Relaxed structures from a DFT study of these cases:
- an As dangling bond (backed by two Ga and one In) with O in place of the As near the interface of Al2O3 on In0.5Ga0.5As(110)
- an As dangling bond (backed by two Ga and one In) near the interface of Al2O3 on In0.5Ga0.5As(110)

They can include metastable forms and reference structures, such as a clean host or a free molecule. Learned potentials proposed many of the starting structures, and made any amorphous part.

A periodic cell (Al60As53Ga30H3In24O91, charge -1, net moment 1 μB), relaxed in HSE06:
261
Lattice="11.849 0 0 0 12.4576 0 0.4713 -0.3127 30.4117" pbc="T T T"
As 1.759 4.171 0.085
As 1.734 8.303 0.147
As 7.352 8.48 0.199
As 1.745 0.067 0.27
As 7.869 4.2 0.438
Ga 3.177 6.253 0.455
Ga 8.769 6.544 0.629
Ga 8.866 1.36 0.737
Ga 2.867 10.372 0.737
Ga 2.969 2.174 0.779
Ga 8.834 10.294 0.827
O 8.035 12.049 0.892
In 0.206 4.138 2.221
In 0.292 8.264 2.346
In 6.353 12.387 2.327
In 6.201 4.225 2.434
As 4.719 2.048 2.494
As 10.508 2.001 2.543
As 10.458 6.245 2.461
In 6.086 8.258 2.462
As 4.601 10.414 2.491
In 0.285 12.424 2.464
As 4.5 6.198 2.559
As 10.536 10.333 2.593
As 1.78 4.111 4.433
As 1.832 8.3 4.505
As 7.735 8.28 4.541
As 1.848 -0.014 4.576
As 7.774 -0.027 4.55
Ga 3.233 2.06 4.552
Ga 9.141 2.061 4.601
As 7.759 4.137 4.568
Ga 3.162 6.19 4.593
Ga 9.135 6.214 4.577
Ga 9.136 10.344 4.623
Ga 3.217 10.385 4.58
In 0.23 -0.012 6.638
In 6.143 -0.012 6.617
In 0.246 4.114 6.571
In 6.164 4.137 6.644
In 0.239 8.288 6.59
In 6.154 8.258 6.629
As 4.55 2.068 6.673
As 10.479 2.056 6.687
As 4.535 6.192 6.665
As 10.5 6.201 6.657
As 4.572 10.349 6.651
As 10.488 10.359 6.686
As 1.803 -0.024 8.739
As 7.72 -0.014 8.731
As 1.786 4.128 8.715
Ga 3.163 6.202 8.72
Ga 9.125 6.199 8.742
As 1.795 8.282 8.707
As 7.743 8.27 8.728
Ga 3.175 10.355 8.7
Ga 9.095 10.365 8.73
Ga 3.166 2.061 8.754
Ga 9.104 2.055 8.754
As 7.735 4.129 8.754
As 4.562 10.351 10.747
In 0.205 -0.024 10.822
In 6.123 -0.004 10.824
In 0.214 4.113 10.824
In 6.131 4.119 10.832
As 4.535 6.192 10.783
In 0.203 8.289 10.796
In 6.137 8.258 10.801
As 10.435 10.361 10.81
As 4.514 2.054 10.862
As 10.447 2.052 10.851
As 10.466 6.194 10.851
Ga 3.172 6.199 12.836
Ga 3.226 10.351 12.814
Ga 8.987 10.378 12.825
As 1.807 -0.063 12.908
Ga 9.053 2.055 12.92
As 1.818 4.116 12.917
Ga 9.074 6.199 12.926
As 1.813 8.287 12.866
As 7.678 8.252 12.924
As 7.65 0.014 12.958
Ga 3.175 2.025 12.98
As 7.673 4.135 12.962
As 4.649 10.418 14.83
In 11.905 -0.091 14.864
As 10.505 2.075 14.946
In 12.019 8.36 14.918
As 10.317 10.311 14.861
In 0.243 4.128 15.008
In 6.042 4.098 15.047
As 4.429 6.183 14.96
As 10.489 6.208 14.996
In 6.058 8.233 15.008
As 4.492 2.014 15.143
In 6.296 0.024 15.258
Ga 2.656 6.457 16.683
Ga 3.125 10.357 16.721
As 1.66 -0.085 16.919
As 7.915 3.893 16.943
Ga 8.949 10.286 16.927
Ga 2.826 2.043 17.03
Ga 9.036 6.07 16.999
As 1.476 8.532 17.12
Ga 9.559 1.862 17.238
As 7.582 8.1 17.175
As 1.503 4.266 17.32
As 7.84 0.017 17.418
H 4.101 10.521 17.965
H 7.114 4.016 18.221
O 10.303 9.965 18.328
O 3.582 6.607 18.35
O 10.791 2.794 18.466
O 3.372 1.435 18.936
O 9.943 5.529 18.884
O 10.433 0.449 19.105
Al 11.296 4.41 19.118
O 4.954 4.031 19.186
Al 2.067 0.121 19.305
Al 10.938 11.316 19.262
Al 3.76 5.252 19.429
Al 3.814 7.817 19.603
Al 6.997 8.418 19.644
O 5.117 8.995 19.598
O 8.002 9.848 19.716
O 0.756 11.155 19.745
Al 9.692 9.076 19.754
O 8.711 7.632 19.907
Al 11.124 1.792 19.988
Al 3.979 2.657 20.041
O 6.226 11.546 20.097
O 1.069 1.335 20.3
O 2.739 4.062 20.263
Al 8.958 5.996 20.281
Al 4.814 10.587 20.345
O 3.154 11.233 20.252
O 0.667 5.668 20.444
O 2.243 8.327 20.371
O 5.895 2.272 20.478
Al 6.195 3.988 20.458
O 7.305 5.351 20.568
O 4.467 6.474 20.557
Al 1.835 10.072 20.554
O 11.24 8.505 20.694
Al 6.263 0.644 20.819
O 10.882 3.574 20.757
O 10.023 10.697 20.805
Al 8.044 11.164 20.806
Al 0.737 7.358 20.939
O 7.994 0.486 21.163
O 6.639 7.92 21.422
Al 1.617 4.583 21.527
Al 5.873 6.299 21.648
O 10.628 1.175 21.736
O 3.49 2.127 21.721
Al 1.799 1.758 21.837
O 9.783 5.893 21.903
O 5.391 4.487 21.96
Al 11.132 9.906 22.012
O 5.158 0.375 22.106
O 4.92 10.156 22.122
O 1.14 9.927 22.176
Al 8.969 1.374 22.275
Al 10.169 4.159 22.279
O 7.699 10.447 22.431
O 8.698 3.105 22.645
O 1.078 3.176 22.553
Al 6.389 9.225 22.585
O 0.511 7.04 22.743
O 2.563 5.412 22.753
O 1.359 0.473 23
Al 4.759 1.937 23.043
Al 10.575 7.109 23.047
Al 11.412 0.39 23.107
O 5.127 6.567 23.215
O 10.373 8.839 23.217
O 10.99 11.204 23.326
Al 4.691 11.567 23.269
Al 4.258 5 23.38
O 8.898 0.4 23.751
O 11.078 4.345 23.768
Al 1.901 9.636 23.754
O 6.393 1.926 23.906
O 2.818 8.149 23.862
Al 1.896 6.583 23.961
Al 7.897 11.36 23.986
Al 7.542 3.253 24.15
O 4.217 3.388 24.087
O 4.033 0.698 24.201
O 6.055 8.702 24.214
O 3.147 10.862 24.164
O 6.197 11.654 24.203
O 11.129 1.52 24.423
Al 0.413 2.96 24.357
Al 4.447 7.619 24.446
Al 2.286 0.54 24.53
Al 10.658 10.009 24.634
O 6.885 4.714 24.678
O 10.059 6.667 24.657
O 3.513 5.995 24.938
O 0.627 9.649 24.942
O 2.011 2.212 24.988
O 8.81 10.24 24.973
Al 5.929 0.619 25.308
Al 9.445 1.239 25.281
Al 11.172 5.292 25.316
O 8.763 2.874 25.39
O 0.83 6.37 25.431
Al 3.632 2.77 25.629
O 12.041 3.806 25.913
Al 6.473 8.459 25.932
O 7.654 0.425 25.976
Al 3.262 11.016 26.012
O 1.98 -0.23 26.069
O 7.451 6.97 26.096
Al 9.2 6.989 26.185
O 4.743 8.138 26.165
Al 6.782 5.262 26.312
O 4.88 11.456 26.31
O 4.987 1.805 26.358
O 10.709 10.309 26.409
Al 3.689 5.579 26.673
O 2.906 3.956 26.782
O 10.112 5.6 26.789
O 2.464 9.683 26.838
Al 0.6 9.919 26.8
Al 8.901 10.062 26.795
O 10.003 1.358 26.937
O 7.059 9.783 26.924
O 5.287 5.391 27.059
Al 8.903 3.02 27.199
Al 1.092 6.795 27.19
O 9.38 8.346 27.283
Al 1.24 3.635 27.352
O 7.654 4.274 27.514
O 2.815 6.933 27.453
O 12.071 8.264 27.616
Al 3.655 8.54 27.566
Al 7.863 0.317 27.749
Al 5.701 10.718 27.698
Al 1.698 0.294 27.894
O 0.839 1.931 27.898
O 0.643 5.254 27.995
O 0.465 11.407 27.976
O 8.98 11.419 27.976
Al 4.932 1.209 28.099
O 3.355 0.572 28.182
O 6.221 -0.143 28.307
Al 10.976 1.796 28.333
O 7.955 1.962 28.302
O 10.335 3.465 28.337
Al 10.753 5.181 28.393
O 4.667 9.586 28.493
Al 10.568 8.261 28.655
Al 10.658 11.41 28.715
Al 6.912 3.313 28.957
O 5.383 2.534 29.101
O 10.439 6.612 29.346
O 10.597 0.562 29.519
O 10.495 9.821 29.506
H 4.73 5.953 29.722

A periodic cell (Al60As53Ga30H3In24O91, charge -2), relaxed in HSE06:
261
Lattice="11.849 0 0 0 12.4576 0 0.4713 -0.3127 30.4117" pbc="T T T"
As 1.862 4.374 0.071
As 1.816 8.449 0.16
As 7.398 8.494 0.236
O 9.142 11.758 0.345
As 7.776 4.191 0.442
As 1.993 0.335 0.513
Ga 3.284 6.436 0.487
Ga 8.719 6.495 0.542
Ga 3.373 2.553 0.59
Ga 8.894 1.105 0.833
Ga 9.211 9.969 0.799
Ga 3.01 10.474 0.778
In 6.524 0.44 2.155
In 0.28 4.191 2.187
As 10.48 6.271 2.391
In 0.426 8.227 2.384
In 0.279 0.061 2.539
As 10.496 2.08 2.51
In 6.24 4.429 2.508
In 6.134 8.482 2.493
As 4.774 10.737 2.477
As 4.717 2.301 2.604
As 4.559 6.409 2.619
As 10.709 10.287 2.706
As 7.805 0.053 4.504
As 1.788 4.236 4.452
Ga 9.207 6.294 4.548
As 1.932 8.395 4.541
Ga 3.315 10.512 4.525
As 1.894 0.087 4.601
Ga 9.185 2.119 4.609
Ga 3.216 2.2 4.584
As 7.832 4.226 4.596
Ga 3.221 6.285 4.633
As 7.8 8.364 4.55
Ga 9.183 10.426 4.637
In 6.203 0.064 6.581
In 0.269 4.213 6.588
In 6.205 8.334 6.622
In 0.29 8.391 6.587
As 4.623 10.43 6.633
In 0.273 0.07 6.657
As 4.594 2.143 6.672
As 10.525 2.14 6.697
In 6.22 4.205 6.653
As 4.597 6.258 6.694
As 10.546 6.306 6.653
As 10.527 10.45 6.708
As 1.855 0.039 8.746
As 7.754 0.052 8.724
As 1.83 4.188 8.716
Ga 3.206 6.262 8.729
Ga 9.165 6.273 8.734
As 1.841 8.346 8.708
As 7.78 8.339 8.732
Ga 3.224 10.416 8.682
Ga 9.133 10.434 8.74
Ga 3.219 2.123 8.752
Ga 9.147 2.114 8.756
As 7.785 4.192 8.764
As 4.6 10.398 10.736
In 0.245 0.022 10.819
In 6.161 0.043 10.814
In 0.25 4.157 10.817
In 6.173 4.165 10.833
As 4.571 6.235 10.79
As 10.505 6.241 10.845
In 0.241 8.335 10.791
In 6.17 8.303 10.796
As 10.474 10.408 10.815
As 4.553 2.101 10.867
As 10.486 2.095 10.854
Ga 3.2 6.223 12.835
Ga 3.255 10.38 12.799
Ga 9.021 10.405 12.823
As 1.837 -0.035 12.906
As 7.683 0.041 12.949
Ga 9.087 2.079 12.92
As 1.844 4.139 12.914
Ga 9.113 6.227 12.924
As 1.845 8.314 12.862
As 7.714 8.277 12.913
Ga 3.207 2.052 12.982
As 7.711 4.162 12.961
As 4.681 10.43 14.805
In 11.931 -0.083 14.861
In 12.05 8.373 14.916
As 10.341 10.32 14.858
As 10.522 2.077 14.955
In 0.262 4.127 15.001
In 6.072 4.105 15.04
As 4.458 6.188 14.951
As 10.521 6.218 14.996
In 6.082 8.24 14.984
As 4.515 2.025 15.145
In 6.318 0.037 15.242
Ga 2.674 6.427 16.668
Ga 3.172 10.362 16.706
As 1.687 -0.1 16.904
As 7.931 3.878 16.937
Ga 8.943 10.273 16.906
Ga 2.84 2.031 17.038
Ga 9.054 6.054 16.994
As 7.587 8.085 17.147
As 1.529 8.53 17.104
Ga 9.586 1.832 17.261
As 1.515 4.246 17.308
As 7.842 0.003 17.407
H 4.165 10.544 17.931
H 7.106 4.034 18.195
O 3.584 6.546 18.339
O 10.281 9.94 18.306
O 10.81 2.782 18.473
O 3.353 1.403 18.939
O 9.945 5.505 18.872
O 10.423 0.43 19.076
O 4.947 3.977 19.202
Al 11.302 4.398 19.159
Al 2.041 0.089 19.306
Al 10.911 11.289 19.252
Al 3.754 5.199 19.431
Al 3.794 7.764 19.589
Al 6.972 8.372 19.622
O 5.103 8.935 19.555
Al 9.659 9.034 19.721
O 7.969 9.808 19.71
O 0.737 11.126 19.712
O 8.675 7.582 19.855
Al 11.095 1.766 19.999
Al 3.956 2.61 20.065
O 6.192 11.517 20.084
O 3.135 11.17 20.215
O 1.037 1.311 20.292
O 2.725 4.02 20.27
Al 8.934 5.952 20.261
O 2.214 8.274 20.329
Al 4.797 10.525 20.312
O 0.639 5.602 20.41
O 5.857 2.22 20.511
Al 6.179 3.932 20.487
O 4.45 6.429 20.549
Al 1.804 10.027 20.53
O 7.291 5.292 20.551
O 11.185 8.434 20.646
O 10.835 3.534 20.767
O 9.996 10.658 20.77
Al 8.015 11.124 20.806
Al 6.211 0.59 20.853
Al 0.704 7.313 20.899
O 7.948 0.444 21.164
O 6.638 7.861 21.397
Al 1.605 4.544 21.54
Al 5.848 6.259 21.648
O 10.555 1.146 21.729
O 3.45 2.064 21.729
Al 1.754 1.714 21.848
O 9.755 5.842 21.877
O 5.389 4.453 21.984
Al 11.091 9.853 21.984
O 5.096 0.317 22.132
O 1.069 9.827 22.117
O 4.944 10.068 22.068
Al 8.901 1.341 22.29
Al 10.106 4.104 22.286
O 7.684 10.41 22.429
O 1.069 3.146 22.569
O 8.612 3.074 22.649
Al 6.4 9.164 22.567
O 2.566 5.398 22.729
O 0.49 6.98 22.689
O 1.261 0.439 22.958
Al 10.558 7.067 23
Al 11.342 0.345 23.096
Al 4.695 1.873 23.078
O 5.1 6.55 23.203
O 10.336 8.787 23.181
Al 4.647 11.46 23.225
O 10.936 11.155 23.275
Al 4.25 4.967 23.413
Al 1.888 9.66 23.71
O 8.81 0.362 23.758
O 11.024 4.236 23.762
O 3.005 11.013 23.76
O 6.32 1.874 23.925
Al 1.883 6.575 23.916
O 2.805 8.153 23.856
Al 7.841 11.306 24.011
O 4.123 3.335 24.085
Al 7.433 3.219 24.161
O 6.069 8.651 24.199
O 6.124 11.552 24.215
O 4.034 0.708 24.333
O 11.024 1.461 24.418
Al 0.394 2.823 24.373
Al 4.429 7.611 24.439
Al 2.273 0.202 24.459
O 10.028 6.594 24.586
Al 10.666 9.969 24.603
O 6.734 4.661 24.713
O 3.511 5.972 24.922
O 0.614 9.582 24.89
O 1.928 1.957 24.998
O 8.806 10.193 24.96
Al 5.786 0.506 25.335
Al 9.363 1.21 25.275
Al 11.143 5.211 25.266
O 8.641 2.836 25.4
O 0.814 6.269 25.353
Al 3.525 2.582 25.569
O 12.013 3.711 25.903
Al 6.471 8.427 25.919
O 1.718 11.851 25.922
O 7.551 0.334 25.995
O 7.421 6.918 26.098
Al 9.179 6.965 26.101
O 4.727 8.145 26.155
Al 6.692 5.238 26.347
O 10.747 10.462 26.327
O 4.806 11.466 26.368
O 4.898 1.738 26.474
Al 3.639 5.514 26.642
O 2.871 3.867 26.715
O 10.061 5.562 26.711
Al 0.655 10.294 26.685
Al 8.978 10.096 26.782
O 7.083 9.753 26.894
Al 3.139 11.371 26.852
O 9.86 1.355 26.951
O 5.216 5.396 27.135
Al 1.067 6.769 27.089
O 9.416 8.351 27.149
O 2.406 9.777 27.102
Al 8.75 2.974 27.214
Al 1.224 3.613 27.333
O 2.785 6.905 27.395
O 12.067 8.194 27.499
Al 3.607 8.533 27.547
O 7.497 4.206 27.552
Al 5.748 10.64 27.663
Al 7.83 0.26 27.757
O 0.603 5.222 27.931
O 3.18 0.261 28.048
O 8.965 11.389 28.037
Al 4.842 1.027 28.127
O 0.814 2.002 28.088
O 7.773 1.912 28.317
Al 10.897 1.853 28.272
O 10.197 3.483 28.281
Al 10.706 5.158 28.303
O 12.18 11.552 28.251
O 6.176 -0.23 28.365
Al 10.631 8.176 28.498
O 4.656 9.585 28.47
Al 1.486 0.379 28.715
Al 6.76 3.239 29.014
Al 10.482 11.429 29.152
O 5.189 2.323 29.287
O 10.364 6.56 29.268
O 10.614 9.603 29.461
O 10.534 0.816 29.574
H 4.877 6.093 29.794

A periodic cell (Al60As53Ga30H3In24O91, charge +1, net moment 1 μB), relaxed in HSE06:
261
Lattice="11.849 0 0 0 12.4576 0 0.4713 -0.3127 30.4117" pbc="T T T"
As 1.819 8.354 0.044
As 7.416 8.334 0.194
Ga 3.227 10.338 0.2
Ga 3.434 2.448 0.346
Ga 3.283 6.342 0.378
As 7.809 4.122 0.459
Ga 8.951 1.722 0.748
Ga 8.889 6.431 0.652
O 7.768 0.372 0.783
Ga 9.155 9.83 0.843
In 0.542 0.144 2.041
In 0.402 4.223 2.152
In 6.352 0.129 2.271
In 0.395 8.35 2.254
As 4.69 10.521 2.251
As 4.705 2.168 2.441
As 10.584 6.286 2.434
As 10.657 2.1 2.451
In 6.219 4.284 2.538
As 4.566 6.293 2.523
In 6.139 8.36 2.482
As 10.694 10.516 2.52
As 1.886 0.048 4.345
As 1.832 4.191 4.414
As 1.902 8.371 4.42
Ga 3.296 10.463 4.363
As 7.829 0.048 4.465
Ga 3.248 2.139 4.468
Ga 9.226 6.273 4.546
As 7.841 8.354 4.491
Ga 9.247 2.091 4.551
As 7.872 4.185 4.559
Ga 3.228 6.257 4.551
Ga 9.204 10.444 4.569
In 0.307 0.029 6.486
In 6.201 0.035 6.541
In 0.29 4.172 6.545
In 0.308 8.346 6.522
As 4.608 10.407 6.498
As 4.588 2.105 6.586
As 10.555 2.092 6.644
In 6.216 4.167 6.608
As 4.605 6.243 6.617
As 10.562 6.263 6.629
In 6.211 8.328 6.567
As 10.554 10.414 6.623
As 1.851 0.002 8.624
As 1.852 8.311 8.643
Ga 3.23 10.385 8.589
As 7.759 0.01 8.669
Ga 3.215 2.087 8.683
Ga 9.149 2.072 8.715
As 7.781 4.149 8.719
As 1.838 4.157 8.677
Ga 3.221 6.229 8.677
Ga 9.157 6.233 8.705
As 7.779 8.306 8.681
Ga 9.14 10.396 8.677
In 0.252 -0.017 10.73
In 0.242 8.288 10.732
As 4.588 10.358 10.67
In 6.149 0.003 10.752
As 4.54 2.061 10.814
As 10.489 2.055 10.825
In 0.249 4.126 10.783
In 6.171 4.119 10.798
As 4.572 6.193 10.759
As 10.495 6.203 10.817
In 6.166 8.268 10.758
As 10.48 10.368 10.761
Ga 3.227 10.326 12.733
As 1.826 -0.075 12.846
Ga 3.208 6.177 12.823
As 1.833 8.256 12.818
Ga 9.024 10.353 12.781
As 7.689 -0.003 12.887
Ga 3.182 2.026 12.93
Ga 9.084 2.045 12.906
As 1.819 4.107 12.902
As 7.712 4.122 12.939
Ga 9.113 6.19 12.909
As 7.709 8.24 12.888
In 11.964 -0.131 14.845
As 4.61 10.335 14.777
As 10.356 10.271 14.826
In 12.064 8.306 14.893
As 10.528 2.015 14.981
In 0.261 4.108 15.021
In 6.095 4.059 15.029
As 4.472 6.15 14.958
As 10.49 6.178 15.013
In 6.098 8.197 14.976
In 6.152 -0.017 15.052
As 4.473 2.028 15.122
Ga 2.709 6.44 16.699
Ga 3.14 10.332 16.72
As 1.686 -0.1 16.925
Ga 8.986 10.071 16.881
As 7.987 -0.096 17.006
As 7.939 3.801 16.991
Ga 9.05 5.998 17.046
Ga 2.82 2.048 17.058
As 1.496 8.508 17.106
As 7.548 8.012 17.212
Ga 9.697 1.878 17.345
As 1.529 4.277 17.326
H 4.155 10.484 17.927
H 7.103 3.941 18.244
O 3.589 6.601 18.398
O 10.251 9.963 18.358
O 10.897 2.834 18.519
O 9.922 5.527 18.942
O 3.342 1.435 18.975
O 10.38 0.505 19.059
Al 11.325 4.463 19.219
Al 2.042 0.117 19.327
O 4.936 4.029 19.266
Al 10.868 11.343 19.273
Al 3.736 5.246 19.488
Al 3.778 7.81 19.663
Al 6.938 8.414 19.72
O 5.076 9.001 19.678
O 0.69 11.165 19.749
Al 9.634 9.077 19.788
O 7.935 9.859 19.751
Al 11.125 1.807 20.04
O 8.645 7.634 19.959
Al 3.947 2.648 20.097
O 6.166 11.588 20.144
O 1.045 1.311 20.345
O 2.702 4.051 20.306
Al 8.899 5.991 20.325
O 3.103 11.211 20.26
O 2.182 8.318 20.385
Al 4.77 10.598 20.43
O 5.851 2.251 20.536
O 0.624 5.636 20.471
Al 6.15 3.969 20.563
O 7.258 5.334 20.642
O 4.405 6.468 20.64
Al 1.765 10.066 20.554
O 11.184 8.5 20.71
O 10.86 3.559 20.806
O 9.965 10.711 20.822
Al 7.979 11.152 20.876
Al 6.201 0.644 20.961
Al 0.684 7.346 20.957
O 7.95 0.476 21.207
O 6.577 7.904 21.5
Al 1.594 4.552 21.588
O 10.586 1.135 21.745
O 3.452 2.121 21.783
Al 5.798 6.281 21.75
Al 1.767 1.722 21.895
O 9.753 5.887 21.926
Al 11.077 9.903 22.035
O 5.345 4.457 22.069
O 5.106 0.372 22.249
O 1.082 9.923 22.185
O 4.886 10.188 22.209
Al 8.937 1.364 22.314
Al 10.147 4.16 22.309
O 7.619 10.44 22.497
O 1.035 3.14 22.594
O 8.685 3.107 22.664
Al 6.313 9.202 22.663
O 2.527 5.365 22.83
O 0.476 7.027 22.755
O 1.314 0.426 23.038
Al 11.37 0.365 23.132
Al 10.539 7.099 23.069
Al 4.657 1.954 23.167
O 10.33 8.827 23.236
O 5.078 6.539 23.325
O 10.922 11.186 23.358
Al 4.654 11.576 23.425
Al 4.212 4.944 23.531
O 8.839 0.382 23.784
O 11.045 4.337 23.794
Al 1.838 9.604 23.758
O 6.417 1.973 23.855
O 2.766 8.129 23.908
Al 1.852 6.561 23.998
Al 7.552 3.312 24.148
Al 7.865 11.324 24.052
O 3.102 10.809 24.204
O 3.949 0.704 24.337
O 4.146 3.327 24.275
O 5.965 8.714 24.305
O 11.066 1.501 24.438
Al 12.223 2.936 24.406
O 6.172 11.695 24.376
Al 4.38 7.604 24.55
Al 2.195 0.492 24.602
O 6.875 4.741 24.719
O 10.004 6.658 24.67
Al 10.619 9.981 24.668
O 3.463 5.995 25.013
O 0.588 9.636 24.975
O 8.748 10.176 25.024
O 1.898 2.145 25.065
Al 6.202 0.813 25.256
Al 9.43 1.217 25.324
Al 11.117 5.278 25.337
O 8.705 2.849 25.421
O 0.769 6.357 25.444
Al 3.572 2.511 25.881
O 11.968 3.795 25.949
O 7.773 0.378 26.04
Al 6.408 8.454 26.014
Al 3.122 10.871 26.03
O 1.828 12.075 26.089
O 7.38 6.964 26.154
Al 9.131 6.976 26.184
O 4.678 8.171 26.301
O 5.343 1.876 26.369
Al 6.724 5.247 26.363
O 10.657 10.315 26.434
O 4.647 11.304 26.551
Al 3.641 5.515 26.721
O 2.863 3.929 26.815
O 10.022 5.577 26.793
Al 8.864 10.051 26.847
Al 0.537 9.954 26.858
O 9.967 1.379 26.987
O 2.368 9.603 26.968
O 7 9.764 27.029
O 5.242 5.375 27.135
Al 8.838 2.987 27.232
Al 1.051 6.78 27.193
O 9.328 8.327 27.294
O 3.24 1.288 27.427
Al 1.21 3.634 27.361
O 2.766 6.868 27.496
O 7.569 4.229 27.568
O 12.013 8.239 27.614
Al 3.555 8.48 27.73
Al 7.831 0.262 27.845
Al 1.701 0.392 27.846
Al 5.63 10.651 27.803
Al 4.921 1.175 27.968
O 0.767 1.977 27.961
O 0.58 5.244 27.994
O 12.238 11.466 28.047
O 8.95 11.376 28.08
O 6.149 -0.179 28.332
O 7.866 1.925 28.34
Al 10.932 1.819 28.365
O 10.236 3.464 28.394
Al 10.704 5.156 28.369
Al 10.534 8.21 28.622
O 4.603 9.55 28.753
Al 10.62 11.441 28.82
Al 6.835 3.258 28.974
O 5.284 2.4 29.217
O 10.413 6.571 29.352
O 10.53 9.763 29.52
O 10.538 0.631 29.591
H 4.91 6.074 29.715
As 2.681 -0.106 30.25
As 2.352 3.98 30.389
